{"formula": "Pt4Ni3", "sg": "Cm, monoclinic", "xc": "PET-OMat-S (machine-learned potential)", "bulk modulus B [GPa]": 218}